DFT results

formula, space group, case, functional, remark, result, experiment
strontium nitride hydride (Sr₂NH), "Fd3̄m, #227", -, r²SCAN, -, ΔE_f -0.78 eV per atom, -
Ac₄Br₃ClO₄, "I4mm, #107", -, GGA-PBEsol, -, hole effective mass m_h* harmonically averaged over directions 0.721 m_0; G_VRH 32.73 GPa; aggregate Young's modulus Y (VRH) 83.70 GPa; highest Γ-point phonon frequency of the simulation cell 481.7 cm-1; mixing energy relative to AcOBr and AcOCl in the P4/nmm structure 4.409 meV atom⁻¹; ν_H 0.279, -
1T-TiS2, P-3m1, "Se substituting for Ti, 1 in 9", rVV10, -, substitution energy 5.01 eV, -
alumina (Al₂O₃), "Cmc2₁, #36", "(100)-oriented surface, 19.4 Å film", HSE, -, computed energy gap 3.45 eV, bulk Al2O3 (phase not stated): band gap 8.8 eV (approximate)
In₂MoO₈W, "P1̄, #2", -, r²SCAN, doubtful: two programs disagree under PBEsol, highest spin magnetic moment among all atomic sites 1.565 Bohr magnetons, -
As₃Ba, "C2/m, #12", -, GGA-PBEsol, -, cell volume per atom 27.1 Å^3/atom, -
NbW₇, "R3̄m, #166", "neutral niobium antisite on the tungsten site (Nb_{W}) (site 2 of 3), 32-atom cell", SG4, -, density of states within about 0.4 eV of the Fermi energy 0.412 states/eV per atom, -
Ba2SiTe4, P21/m, "Sr substituting for Ba (site 2 of 2), 1 in 8", vdW-DF, doubtful: it includes the strain energy of another functional's geometry, substitution energy 0.51 eV, -
Fe₄MnNi₄Pd, "P4mm, #99", "molybdenum-on-iron substitution (Mo_{Fe}) (site 1 of 4), 25% Mo", OFR2, -, density of states within about 0.4 eV of the Fermi energy 0.766 states/eV per atom; spin polarization around the Fermi energy -31.58 %; total magnetization of the cell 14.17 Bohr magnetons; highest spin magnetic moment among all atomic sites 3.537 Bohr magnetons, -
Ga₃MgSn₄Sr₂, "P4̄m2, #115", "neutral tin vacancy (V_{Sn}) (site 3 of 3), 30-atom cell, from the pure elements", MACE-MPA-0 (machine-learned potential), doubtful: it relaxed to a cell whose proportions differ from the given one's by over 8%, ΔE_f 0.21 eV, -
HfSi₂Ti₂(100), "P4/mbm, #127", 6.9 Å film, PBEsol+DMFT, -, largest persistent d-electron local moment in the paramagnet 0.277 Bohr magnetons; max. d-shell μ_inst 1.667 Bohr magnetons; mass enhancement factor 1.129, -
LaMgPdSi₂, "I4̄m2, #119", "tin-on-silicon substitution (Sn_{Si}), 1 in 10", r²SCAN, -, substitution energy 0.38 eV, -
Mo₅Ta₃(100), "I4mm, #107", 6.7 Å film, GGA-PBEsol, -, electron work function 4.72 eV, -
H₆KMg₂Rb, "P4/mmm, #123", "neutral hydrogen vacancy (V_{H}) (site 2 of 3), 40-atom cell", DFT-LDA, -, computed largest E_g near the Fermi energy 1.759 eV; computed E_LUMO − E_HOMO 0.020 eV, -
Cs₃FO₄Te, "P4̄3m, #215", -, GGA-PBEsol, -, cell volume per atom 25.6 Å^3/atom, -
F₂O₆P₂Ti, "P3̄m1, #164", -, HSE06+D3, -, cell volume per atom 12.9 Å^3/atom, -
Ag₂SnTe₃, "Cmc2₁, #36", -, GAM, doubtful: it includes the strain energy of another functional's geometry, ΔE_f -0.10 eV per atom, -
C₄Fe₂LuMn₂Sc, "C2, #5", -, r²SCAN, -, cell volume per atom 10.7 Å^3/atom, -
AlMg₃Y₃Zn₂, "P6̄2m, #189", -, r²SCAN, -, ΔE_f -0.31 eV per atom, -
AuGeP2, I-42d, "(110) surface, 9.8 Å film", TASK, -, density of states within about 0.2 eV of the Fermi energy 0.256 states/eV per atom, -
GeSi₃W₂(010), "Amm2, #38", 9.1 Å film, optB88-vdW, doubtful: it includes the strain energy of another functional's geometry, surface energy γ 2.10 J/m2, -
C₃NSc₈, "R3̄m, #166", "neutral scandium vacancy (V_{Sc}) (next to 3 C), 24-atom cell, from the pure elements", PET-MAD-S 1.6 (machine-learned potential), -, ΔE_f 3.86 eV, -
Sr2Mg6Sn3, P-62m, "(10-10) surface, 22.4 Å film", vdW-DF2, doubtful: it includes the strain energy of another functional's geometry, surface energy γ 0.56 J/m2, -
C₄HfMoTi₂(010), "C2/m, #12", 4.6 Å film, HSE, -, computed energy gap 0.00 eV, -
Ca₂P₃Pt₇Sc, "I4̄m2, #119", "neutral phosphorus vacancy (V_{P}) (4-fold site), 26-atom cell", r²SCAN+SOC, -, density of states within about 0.4 eV of the Fermi energy 0.380 states/eV per atom, -
BaCaPb, "P4/nmm, #129", -, GGA-PBEsol, -, G_VRH 15.30 GPa; aggregate Young's modulus Y (VRH) 38.56 GPa; elastic constant C11 49.44 GPa; elastic constant C12 9.13 GPa; elastic constant C13 19.23 GPa; elastic constant C33 47.41 GPa, -
Al₂C₂Nb₃W, "P3m1, #156", "neutral aluminum vacancy (V_{Al}) (next to 6 Al and 6 Nb), 32-atom cell", HSE, -, density of states within about 0.4 eV of the Fermi energy 0.357 states/eV per atom, -
Ag5Pb2O6, P-31m, "neutral He interstitial, 39-atom cell, from the pure elements", r²SCAN, -, ΔE_f 0.83 eV, -
YSc5S6, C2/m, "(010) surface, 11.0 Å film", r²SCAN+SOC, -, surface energy γ 1.06 J/m2, -
GeSi₅, "Pmn2₁, #31", "gallium-on-germanium substitution (Ga_{Ge}), 1 in 4", SCAN+rVV10, doubtful: it includes the strain energy of another functional's geometry, substitution energy 0.75 eV, -
HfTi6Sn4, R-3m, "(10-11) surface, 9.5 Å film", r²SCAN, -, density of states within about 0.2 eV of the Fermi energy 0.984 states/eV per atom, -
BaMgAuZn, R3m, "neutral Au vacancy, 32-atom cell", r²SCAN, -, average outward movement of the atoms coordinating the defect site 0.007 Å; maximum host-atom displacement 0.130 Å, -